First-principles data

compound	space group	system	theory	remark	result
TaAu5	P4/mmm	(110) surface, 8.2 Å film	HLE17	-	electron work function 5.22 eV
orthorhombic intermetallic TaWIr3Co3	Amm2, orthorhombic	-	vdW-DF-cx	-	net magnetic moment μ 0.00 μ_B/atom
tetragonal Pb6CdTe7 (lead cadmium telluride)	I4/mmm, tetragonal	neutral Cd_Pb (site 1 of 3), 28-atom host supercell, chemical potentials taken from the elemental phases	PET-OMat-S (machine-learned potential)	-	E_f 0.35 eV
tetragonal intermetallic La4Ag3Cu	P4/mmm, tetragonal	(110)-oriented surface, slab thickness = 7.8 Å	DFT (r2SCAN)	-	electronic density of states near the Fermi level (within about 0.2 eV) 1.043 states/eV per atom
trigonal HfTi2SiC4	P3m1, trigonal	(11-20)-oriented surface, slab thickness = 5.0 Å	HISS	doubtful: it includes the strain energy of another functional's geometry	surface energy 2.09 J m-2
Cd8S3Se3Te2	Pm	neutral Se-on-S antisite (site 1 of 2), 32-atom cell, from the pure elements	PET-OMAD-S (machine-learned potential)	-	E_f 0.12 eV
tetragonal intermetallic Sr2Au	I4/mcm, tetragonal	-	r²SCAN+D4	-	electronic density of states near the Fermi level (within about 0.4 eV) 0.746 states/eV per atom
cubic intermetallic BaSrPdAg	F-43m, cubic	(110)-oriented surface, slab thickness = 10.8 Å	DFT-PBEsol	-	electron work function 2.22 eV
Na2AgTlF6	R3	-	DFT (r2SCAN)	-	calculated widest DOS gap near the Fermi level EF 1.919 eV; calculated E_gap (HOMO-LUMO) 1.312 eV
tetragonal intermetallic Ru2PtGa3	P4/mmm, tetragonal	-	WC	-	electronic density of states near the Fermi level (within about 0.2 eV) 0.460 states/eV per atom
MgIn6Sn2	P-3m1	-	MACE-MPA-0 (machine-learned potential)	-	atomic volume 26.9 Å^3/atom
orthorhombic copper germanate	Pmma, orthorhombic	sheet, 1 layer thick	rVV10+SOC	not the ground state; doubtful	electron work function 6.47 eV
monoclinic lutetium orthovanadate	C2/c, monoclinic	Na_V, on 1 of 4 sublattice sites	DFT-PBEsol	-	cell spin magnetic moment 4 Bohr magnetons; maximum spin magnetic moment on a single atom 0.614 Bohr magnetons
triclinic BiCrS3 (bismuth chromium sulfide)	P-1, triclinic	Ti_Bi, on 1 of 6 sublattice sites	r²SCAN+rVV10	-	a-axis length 3.667 Å; lattice constant b 6.495 Å; unit-cell edge length c 8.968 Å; doped-site bond distance d_avg, averaged over the 3 nearest neighbours 2.408 Å; volume change per atom -2.519 %
orthorhombic sodium thioarsenate	Pmn2_1, orthorhombic	-	DFT-PBEsol	doubtful: two programs disagree under PBEsol	extinction coefficient k at 193 nm 1.914
monoclinic Sr2ZnNAs	P2_1/m, monoclinic	(010)-oriented surface, slab thickness = 4.0 Å	DFT (r2SCAN)	-	surface energy 0.88 J m-2
monoclinic intermetallic MgAg8Sn2	C2/m, monoclinic	(110)-oriented surface, slab thickness = 7.9 Å	MS-B86bl	-	electron work function 4.05 eV
tetragonal Zr2SiGeO8	I-4m2, tetragonal	-	rigid-ion Morse (force field)	-	K0 244 GPa
tetragonal intermetallic MnAu5In	P4/mmm, tetragonal	neutral V_In, 28-atom supercell	SOGGA	-	electronic density of states near the Fermi level (within about 0.4 eV) 0.450 states/eV per atom; cell spin magnetic moment 18.05 Bohr magnetons; maximum spin magnetic moment on a single atom 4.108 Bohr magnetons
cubic intermetallic WRu2Zn	Fm-3m, cubic	(110)-oriented surface, slab thickness = 6.4 Å	DFT (r2SCAN)	-	electron work function 4.80 eV
tetragonal intermetallic Pt3Cu2Al3	P4mm, tetragonal	neutral Pt_Al (next to 6 Al, 4 Cu and 2 Pt), 32-atom host supercell, chemical potentials taken from the elemental phases	MACE-MPA-0 (machine-learned potential)	-	E_f -0.85 eV
tetragonal In2TeS4	I4/m, tetragonal	neutral V_Te, 28-atom supercell	vdW-DF2	-	cell spin magnetic moment 2 Bohr magnetons; maximum spin magnetic moment on a single atom 0.284 Bohr magnetons
tetragonal ordered W0.75Mo0.25Si2	P4/mmm, tetragonal	neutral V_Si (site 3 of 4), 48-atom supercell	DFT (r2SCAN)	-	mean outward NN displacement Δr around the defect -0.027 Å; maximum atomic displacement in the host lattice 0.129 Å
trigonal Cd3STe2	P3m1, trigonal	(11-20)-oriented surface, slab thickness = 8.9 Å	r²SCAN+D3(BJ)-ATM	-	ionisation energy 5.72 eV
BaSrCu2Si2	-	(11-20) film, about 8 Å thick, with Ca for the outermost Ba	HSEsol+SOC	-	electron affinity χ 3.65 eV
Nb2Mo2S7Se	P3m1	-	rev-vdW-DF2	-	electronic density of states near the Fermi level (within about 0.4 eV) 0.374 states/eV per atom
orthorhombic ordered InP0.5As0.5	Pca2_1, orthorhombic	-	DFT-PBEsol	-	formation enthalpy -0.10 eV/atom
monoclinic In4Ga2AlP7 (indium gallium aluminum phosphide)	Cm, monoclinic	neutral V_Ga (site 1 of 2), 42-atom supercell	DFT (r2SCAN)	-	calculated widest DOS gap near the Fermi level EF 1.540 eV; calculated E_gap (HOMO-LUMO) 0.000 eV
Ta4WC5 (tantalum tungsten carbide)	-	(100) film, ~14 Å thick ({211} of the parent cubic lattice)	DFT-PBEsol	-	electron work function 4.33 eV
rhombohedral intermetallic YZr2Co9	R3m, rhombohedral	neutral Y_Co (site 5 of 5), 36-atom host supercell, chemical potentials taken from the elemental phases	PET-OMat-S (machine-learned potential)	-	E_f 2.43 eV
rhombohedral Ti3VTe6 (titanium vanadium telluride)	R-3, rhombohedral	-	PBEsol+DMFT	-	maximum long-time d-shell magnetic moment in the paramagnetic phase 2.712 Bohr magnetons; max. d-shell μ_inst 2.994 Bohr magnetons
rhombohedral Ga2Al3N4P	R3m, rhombohedral	C_N (site 3 of 4), on 1 of 12 sublattice sites	hybrid DFT (HSE06)	doubtful: it includes the strain energy of another functional's geometry	ΔE_sub 1.71 eV